Simulation summary

- aluminum nitride (AlN) in P63mc, knocked-on aluminum atom, wurtzite structure, bonded to 4 N, 192-atom cell at 0 K, kicked along [-0.7 1 -0.3 0.12], 50° from pointing at a bonded neighbour, on a line that passes 0.8 Å from the Al atom 3.0 Å ahead, one trajectory after a recoil of 39.1 eV: r²SCAN molecular dynamics displacement of the primary knock-on atom from its lattice site at 35.9 fs 3.29 Å, displacement of the primary knock-on atom from its lattice site at 55.24 fs 3.51 Å, displacement of the primary knock-on atom from its lattice site at 82.25 fs 3.66 Å, displacement of the primary knock-on atom from its lattice site at 121.45 fs 4.01 Å, displacement of the primary knock-on atom from its lattice site at 182.73 fs 4.08 Å, displacement of the primary knock-on atom from its lattice site at 270.38 fs 4.32 Å
- hafnium oxide (HfO2), knocked-on oxygen atom, monoclinic baddeleyite structure, axes a < b < c, β = 99°, bonded to 4 Hf, 192-atom cell at 0 K, kicked along [0.17 -1 0.28], 30° from pointing at a bonded neighbour, on a line that passes 1.1 Å from the Hf atom 1.9 Å ahead, one trajectory after a recoil of 35.7 eV: r²SCAN molecular dynamics displacement of the primary knock-on atom from its lattice site at 2.71 fs 0.55 Å, displacement of the primary knock-on atom from its lattice site at 3.81 fs 0.76 Å, displacement of the primary knock-on atom from its lattice site at 5.53 fs 1.05 Å, displacement of the primary knock-on atom from its lattice site at 8.27 fs 1.35 Å, displacement of the primary knock-on atom from its lattice site at 12.26 fs 1.71 Å, displacement of the primary knock-on atom from its lattice site at 19.14 fs 2.33 Å
- SiO2, recoiling O atom, α-quartz structure, bonded to 2 Si, 180-atom cell at 0 K, kicked along [-0.37 -0.63 1 -0.83], 23° from pointing at a bonded neighbour, on a line that passes 0.6 Å from the Si atom 1.5 Å ahead, one trajectory after a recoil of 35.7 eV: r²SCAN molecular dynamics displacement of the primary knock-on atom from its lattice site at 27.61 fs 2.23 Å, displacement of the primary knock-on atom from its lattice site at 41.57 fs 1.89 Å, displacement of the primary knock-on atom from its lattice site at 61.98 fs 1.43 Å, displacement of the primary knock-on atom from its lattice site at 92.8 fs 2.17 Å, displacement of the primary knock-on atom from its lattice site at 140.28 fs 1.92 Å, displacement of the primary knock-on atom from its lattice site at 209.81 fs 1.90 Å
- silicon (Si) in Fd-3m, knocked-on silicon atom, bonded to 4 Si, 144-atom cell at 0 K, kicked along [1 0.28 0.54], 26° from pointing at a bonded neighbour, on a line that passes 1.0 Å from the Si atom 2.1 Å ahead, one trajectory after a recoil of 20.6 eV: r²SCAN molecular dynamics displacement of the primary knock-on atom from its lattice site at 3.82 fs 0.45 Å, displacement of the primary knock-on atom from its lattice site at 4.8 fs 0.56 Å, displacement of the primary knock-on atom from its lattice site at 8.02 fs 0.89 Å, displacement of the primary knock-on atom from its lattice site at 12.01 fs 1.20 Å, displacement of the primary knock-on atom from its lattice site at 16.74 fs 1.48 Å, displacement of the primary knock-on atom from its lattice site at 24.54 fs 1.91 Å
- ordered Si0.5Ge0.5 in F-43m, knocked-on silicon atom, bonded to 4 Ge, 144-atom cell at 0 K, kicked about 3° off [-1-1-1], 68° from pointing at a bonded neighbour, on a line that passes 2.1 Å from the Ge atom 4.1 Å ahead, one trajectory after a recoil of 9.95 eV: r²SCAN molecular dynamics displacement of the primary knock-on atom from its lattice site at 38.26 fs 2.55 Å, displacement of the primary knock-on atom from its lattice site at 55.08 fs 3.20 Å, displacement of the primary knock-on atom from its lattice site at 82.45 fs 3.81 Å, displacement of the primary knock-on atom from its lattice site at 127.17 fs 4.67 Å, displacement of the primary knock-on atom from its lattice site at 186.79 fs 4.89 Å, displacement of the primary knock-on atom from its lattice site at 276.22 fs 5.05 Å
- alumina (Al2O3), knocked-on aluminum atom, corundum structure, bonded to 6 O, 190-atom cell at 0 K, kicked about 3° off the line of one of its bonds, towards that neighbour, 3° from pointing at a bonded neighbour, 115° from the c axis, on a line that passes 0.1 Å from the O atom 1.9 Å ahead, one trajectory after a recoil of 39.1 eV: r²SCAN molecular dynamics displacement of the primary knock-on atom from its lattice site at 35.59 fs 0.78 Å, displacement of the primary knock-on atom from its lattice site at 55.88 fs 0.22 Å, displacement of the primary knock-on atom from its lattice site at 82.46 fs 0.25 Å, displacement of the primary knock-on atom from its lattice site at 123.1 fs 0.05 Å, displacement of the primary knock-on atom from its lattice site at 182.82 fs 0.14 Å
- silicon nitride (Si3N4), knocked-on nitrogen atom, β-Si3N4 structure, off the threefold axes, bonded to 3 Si, 182-atom cell at 0 K, kicked about 3° off [-1010], 55° from pointing at a bonded neighbour, on a line that passes 0.5 Å from the N atom 4.1 Å ahead, one trajectory after a recoil of 17.2 eV: r²SCAN molecular dynamics displacement of the primary knock-on atom from its lattice site at 2.96 fs 0.45 Å, displacement of the primary knock-on atom from its lattice site at 3.73 fs 0.56 Å, displacement of the primary knock-on atom from its lattice site at 5.35 fs 0.78 Å, displacement of the primary knock-on atom from its lattice site at 7.97 fs 1.10 Å, displacement of the primary knock-on atom from its lattice site at 11.92 fs 1.53 Å, displacement of the primary knock-on atom from its lattice site at 18.21 fs 2.06 Å
- disilicon dinitride oxide (Si2N2O), knocked-on oxygen atom, sinoite structure, axes c < b < a, bonded to 2 Si, 200-atom cell at 0 K, kicked along [-0.25 0.08 -1], 75° from pointing at a bonded neighbour, on a line that passes 0.5 Å from the Si atom 4.8 Å ahead, one trajectory after a recoil of 10.9 eV: r²SCAN molecular dynamics displacement of the primary knock-on atom from its lattice site at 28.46 fs 2.09 Å, displacement of the primary knock-on atom from its lattice site at 43.97 fs 2.42 Å, displacement of the primary knock-on atom from its lattice site at 61.51 fs 2.53 Å, displacement of the primary knock-on atom from its lattice site at 93.09 fs 2.55 Å, displacement of the primary knock-on atom from its lattice site at 138.7 fs 2.32 Å, displacement of the primary knock-on atom from its lattice site at 208.87 fs 2.23 Å
- molybdenum disulfide (MoS2), knocked-on molybdenum atom, 2H polytype, bonded to 6 S, 150-atom cell at 0 K, at r2SCAN+rVV10's lattice, kicked about 3° off the line of one of its bonds, towards that neighbour, 3° from pointing at a bonded neighbour, 130° from the c axis, on a line that passes 0.1 Å from the S atom 2.4 Å ahead, one trajectory after a recoil of 17.2 eV: r²SCAN molecular dynamics displacement of the primary knock-on atom from its lattice site at 6.91 fs 0.40 Å, displacement of the primary knock-on atom from its lattice site at 8.96 fs 0.51 Å, displacement of the primary knock-on atom from its lattice site at 13.52 fs 0.72 Å, displacement of the primary knock-on atom from its lattice site at 20.47 fs 0.95 Å, displacement of the primary knock-on atom from its lattice site at 30.4 fs 1.15 Å, displacement of the primary knock-on atom from its lattice site at 46.26 fs 1.40 Å
- gallium nitride (GaN) in P63mc, knocked-on gallium atom, wurtzite structure, bonded to 4 N, 192-atom cell at 0 K, kicked about 3° off the line of one of its bonds, away from that neighbour, 67° from pointing at a bonded neighbour, 72° from the c axis, on a line that passes 1.3 Å from the Ga atom 4.3 Å ahead, one trajectory after a recoil of 24.8 eV: r²SCAN molecular dynamics displacement of the primary knock-on atom from its lattice site at 57.14 fs 3.15 Å, displacement of the primary knock-on atom from its lattice site at 88.72 fs 3.39 Å, displacement of the primary knock-on atom from its lattice site at 130.83 fs 3.39 Å, displacement of the primary knock-on atom from its lattice site at 193.98 fs 3.61 Å, displacement of the primary knock-on atom from its lattice site at 292.22 fs 3.87 Å, displacement of the primary knock-on atom from its lattice site at 436.08 fs 4.17 Å
- silicon carbide (SiC) in F-43m, knocked-on carbon atom, bonded to 4 Si, 184-atom cell at 0 K, kicked along [1 0.08 0.09], 55° from pointing at a bonded neighbour, on a line that passes 0.5 Å from the C atom 4.3 Å ahead, one trajectory after a recoil of 22.6 eV: r²SCAN molecular dynamics displacement of the primary knock-on atom from its lattice site at 2.36 fs 0.44 Å, displacement of the primary knock-on atom from its lattice site at 3.55 fs 0.65 Å, displacement of the primary knock-on atom from its lattice site at 4.78 fs 0.85 Å, displacement of the primary knock-on atom from its lattice site at 7.47 fs 1.25 Å, displacement of the primary knock-on atom from its lattice site at 10.56 fs 1.66 Å, displacement of the primary knock-on atom from its lattice site at 16.66 fs 2.37 Å
- magnesium oxide (MgO) in Fm-3m, knocked-on oxygen atom, bonded to 6 Mg, 184-atom cell at 0 K, kicked about 3° off [211], 33° from pointing at a bonded neighbour, on a line that passes 1.1 Å from the Mg atom 1.8 Å ahead, one trajectory after a recoil of 74 eV: r²SCAN molecular dynamics (remark: the pseudopotentials are a few % off in the closest collision) displacement of the primary knock-on atom from its lattice site at 2.64 fs 0.78 Å, displacement of the primary knock-on atom from its lattice site at 3.79 fs 1.10 Å, displacement of the primary knock-on atom from its lattice site at 5.81 fs 1.62 Å, displacement of the primary knock-on atom from its lattice site at 8.47 fs 2.27 Å, displacement of the primary knock-on atom from its lattice site at 12.22 fs 3.02 Å, displacement of the primary knock-on atom from its lattice site at 18.35 fs 3.68 Å
- carbon (C) in Fd-3m, knocked-on carbon atom, bonded to 4 C, 184-atom cell at 0 K, kicked along [-1 -0.52 -0.09], 43° from pointing at a bonded neighbour, on a line that passes 0.8 Å from the C atom 2.4 Å ahead, one trajectory after a recoil of 39.1 eV: r²SCAN molecular dynamics displacement of the primary knock-on atom from its lattice site at 271.33 fs 2.09 Å
- gallium arsenide (GaAs) in F-43m, knocked-on arsenic atom, bonded to 4 Ga, 144-atom cell at 0 K, kicked along [0.32 -0.48 1], 26° from pointing at a bonded neighbour, on a line that passes 1.1 Å from the Ga atom 2.2 Å ahead, one trajectory after a recoil of 17.2 eV: r²SCAN molecular dynamics displacement of the primary knock-on atom from its lattice site at 59.69 fs 2.18 Å, displacement of the primary knock-on atom from its lattice site at 90.6 fs 2.72 Å, displacement of the primary knock-on atom from its lattice site at 137.38 fs 2.73 Å, displacement of the primary knock-on atom from its lattice site at 204.88 fs 2.47 Å, displacement of the primary knock-on atom from its lattice site at 302.38 fs 2.28 Å, displacement of the primary knock-on atom from its lattice site at 452.38 fs 2.18 Å
- germanium (Ge) in Fd-3m, knocked-on germanium atom, bonded to 4 Ge, 144-atom cell at 0 K, kicked about 3° off [100], 52° from pointing at a bonded neighbour, on a line that passes 1.9 Å from the Ge atom 1.5 Å ahead, one trajectory after a recoil of 17.2 eV: r²SCAN molecular dynamics displacement of the primary knock-on atom from its lattice site at 6.33 fs 0.42 Å, displacement of the primary knock-on atom from its lattice site at 8.05 fs 0.54 Å, displacement of the primary knock-on atom from its lattice site at 11.58 fs 0.76 Å, displacement of the primary knock-on atom from its lattice site at 19.16 fs 1.20 Å, displacement of the primary knock-on atom from its lattice site at 27.49 fs 1.65 Å, displacement of the primary knock-on atom from its lattice site at 40.62 fs 2.32 Å